r²SCAN+rVV10//rev-vdW-DF2 gives the elementary step SiH3CH3* → CH3* + SiH3* over the Si termination of TaSi2(10-12) in the presence of preadsorbed iodine (6.5 atoms/nm²) (A = 1.53 nm²) (remark: not checked against measurements; the surface itself rearranges; an adsorbed state may be short-lived; the layer rearranges into a higher form than its reference, and a lower one may exist; the search may have missed a lower arrangement of the layer) a reaction energy E_rxn, non-interacting separate adsorbates of 1.35 eV.
ωB97M-V//r²SCAN+rVV10 gives NH2 adsorbed on AlN(10-10), with one NH2 on each top Al and one H on each top N (non-dissociative adsorption, θ = 1.08 nm⁻²) (remark: not checked against measurements) an adsorption energy (negative if bound) of -0.28 eV.
r²SCAN ΔSCF gives a Zn atom (neighbours O at 1.86, 1.88 and 1.89 Å; nearest metal Zn at 2.98 Å; 2.13 Å from the defect) at an O vacancy (charge +2; the missing O was bonded to 4 Zn; nearest metals Zn at 1.8 Å, Zn at 2.1 Å, Zn at 2.4 Å, Zn at 2.5 Å and Ga at 3.0 Å) in Ga-Zn-O in the amorphous phase (Ga:Zn at. ratio 1:1) (remark: not checked against measurements; a learned potential made the glass; without the cell's charged background, about 0.2 eV higher per unit of positive charge) a Zn 2p XPS binding energy shift vs. the mean over Zn atoms in the defect-free film of 0.38 eV.
PBEsol on HSE06 geometries predicts that Y on Sn's site in rutile SnO2 (P42/mnm) (charge 0, spin 1/2, about Cs symmetry, nucleus: Sn with 6 O at 2.06 to 2.08 Å, 3.63 Å from the atom with the most spin) (remark: the isotropic part lacks core polarization) has an a_iso(¹¹⁹Sn) of 28.1 MHz and an anisotropic part (A∥ − a)/2 of the ¹¹⁹Sn hyperfine interaction of -0.26 MHz.
DLPNO-CCSD(T)/CBS//B3LYP-D4 plus ωB97M-V/SMD solvation predicts that the wet-etch step in which aqueous F⁻ breaks the Si-O bond of the SiO2 cluster model SiF3-OSiH3 (explicit solvation by 4 further H2O, 1 mol dm⁻³ etchant, by an associative mechanism) (remark: this method missed its lab check) has a relative Gibbs energy of the post-reaction complex (25 °C, separated reactants as zero) of -20.2 kJ mol⁻¹.
all-electron r²SCAN ΔSCF on r²SCAN+rVV10 geometries predicts that a C atom (bonded to H and 2 C; C-C 1.35 to 1.50 Å) of gaseous 1-methylcyclopentadiene (MeCpH) (isolated molecular species) has a C 1s BE shift from C with 4 bonded H neighbors in CH4 vapor of -1.14 eV.
r²SCAN ΔSCF on r²SCAN+rVV10 geometries predicts that a surface In atom (bonded to 2 P, and to F and Cl of the adsorbate; 0.7 Å below the adsorbate-free surface's top heavy atom) beside reacted ClF3 (split into Cl (on In and P), 2 × F (on In) and F (on P)) on pristine InP(110) (adsorbed at a surface density of 0.68 × 10¹⁴ per cm²) (remark: its lab check passed, but had no case like this; other products may be lower) has a XPS chemical shift of In 3d5/2 from the substrate component of 0.69 eV, an initial-state contribution to the In 3d5/2 core-level shift relative to the substrate peak of 0.34 eV and an In 3d5/2 final-state shift vs. the substrate line of 0.35 eV.
G0W0@ωB97X-D3(BJ)//ωB97X-D3(BJ) predicts that gaseous CoH(cod) (name: (1,5-cyclooctadiene)hydridocobalt) (remark: not checked against measurements; a ground state's spin is unsure) has a binding energy of occupied level 7 counted down from the HOMO, degenerate levels counted once of 8.6 eV, a binding energy of occupied level 8 counted down from the HOMO, degenerate levels counted once of 8.8 eV, a binding energy of occupied level 9 counted down from the HOMO, degenerate levels counted once of 9.7 eV, a binding energy of occupied level 10 counted down from the HOMO, degenerate levels counted once of 10.0 eV, a binding energy of occupied level 11 counted down from the HOMO, degenerate levels counted once of 10.5 eV and a binding energy of occupied level 12 counted down from the HOMO, degenerate levels counted once of 10.8 eV.
LAK on r²SCAN geometries predicts that an O atom (bonded to 2 In and 1 Ga; 3.00 Å from the defect) at interstitial H (charge +1; as a hydroxyl; nearest metals In at 2.4 Å, Ga at 2.4 Å, Ga at 2.5 Å, In at 2.6 Å and In at 3.8 Å) in amorphous In-Ga oxide (In:Ga = 1:1) (remark: such values missed their lab check; a learned potential made the glass) has an electric quadrupole coupling constant C_Q of the O-17 nucleus of 4.23 MHz.
rev-vdW-DF2 gives Rh substituting for one Pd atom at a depth of 3.9 Å in Pd(100) (remark: this method missed its lab check on pure metals) a ΔE_sub (Rh from Rh(s), Pd to Pd(s)) of 0.25 eV.
r²SCAN+rVV10 predicts that the reaction Ta-O-H* + ZnEt2 → Ta-O-ZnEt* + C2H6 (next cycle's ligand exchange; following O-H* + TaCl5 → O-TaCl4* + HCl and then O-TaCl4* + H2O → O-TaCl3(OH)* + HCl and then O-TaCl3(OH)* + H2O → O-TaCl2(OH)2* + HCl and then O-TaCl2(OH)2* + H2O → O-TaCl(OH)3* + HCl and then O-TaCl(OH)3* + H2O → O-Ta(OH)4* + HCl; the grafted Ta is bonded to one O and one OH of the surface) on α-cristobalite SiO2(101) with 4.9 single silanols per nm² (1.63 nm² cell) has an energy of the slab's highest occupied state with respect to vacuum prior to reaction of -7.53 eV, an E_LUMO of the slab vs. vacuum (before the step) of -1.79 eV, an E_HOMO − E_vac of the slab after the reaction step with any gaseous product removed of -6.36 eV and a slab LUMO energy relative to vacuum after the reaction step (any gaseous product removed) of -1.85 eV.
transition-state theory on r²SCAN+rVV10 gives the reaction Si-O + H2S → Si-SH + H-O of one molecule with one Si-O bond in amorphous Si2N2O network (for one 1.63 Å Si–O bond selected for low transition-state energy, attacked Si coordinated by 3 O and 1 N, leaving O by 2 Si, Si–O–Si angle 122°) (remark: not checked against measurements; a learned potential made the glass; the attacked bond doesn't fully break; no tunnelling or back reaction) a log10 of the frequency factor in s⁻¹ at 25 °C, zero-point term included of 14.0, a log10 of the reaction rate constant k in s⁻¹ at 400 °C, starting from the molecular precursor state beside the bond of 4.6, a log10 of the reaction rate per bond in s⁻¹ at 400 °C, in equilibrium with the gas at 1 bar of -4.2, a log10 of the frequency factor in s⁻¹ at 400 °C, zero-point term included of 13.2, a log10 of the reaction rate constant k in s⁻¹ at 900 °C, starting from the molecular precursor state beside the bond of 8.0 and a log10 of the reaction rate per bond in s⁻¹ at 900 °C, in equilibrium with the gas at 1 bar of -0.2.
DFT (r2SCAN) predicts that a Sc-on-Ti substitution (ScTi) in anatase titanium(IV) oxide (spin state with total moment 1 μB for defect charge 0 and 0 μB for defect charge -1) (remark: the same atoms are lower as another defect; such barriers missed their lab check, and real ones can be far lower) has a classical e⁻ capture barrier (CCD curve crossing, q_initial = 0) of 0.31 eV.
rev-vdW-DF2 predicts that cyclo[CH2CH2CH2CH2CH2CH2CH2CH]* + * → cyclo[CH2CH2CH2CH2CH2CH2CHCH]* + H* on Al/Cu-terminated CuAl(001) of the η2 phase, Miller indices referred to axes with b < c < a has a C–H distance in the transition state, breaking bond of 1.90 Å, a rigid-slab imaginary frequency at the first-order saddle point, given as a positive number of 250 cm⁻¹, a net atomic Bader charges summed over the adsorbate in the transition state of -0.81 e and a ZPE correction to the forward barrier of -0.13 eV.
DFT-PBEsol gives strontium-doped zinc blende Zn0.67Mg0.33O, 16.7 at.% on the cation sublattice (zero pressure, one Zn24Mg16Sr8O48 SQS) (remark: not checked against measurements) a lattice parameter a of 4.695 Å.
DFT (r2SCAN) predicts that B on Ga's site next to Mg on Ga's site in wurtzite GaN (P63mc) (in its lowest form at each charge) (remark: not checked against measurements) has a lowest principal value of the elastic dipole tensor for q = -1, E_F = E_VBM (positive = expansive) of -14.3 eV, a median eigenvalue of P_ij for q = -1 and E_F = E_v (positive = lattice expansion) of -12.1 eV and a largest principal value of the elastic dipole tensor in charge state -1 with the Fermi level at the VBM (positive for lattice expansion) of -11.5 eV.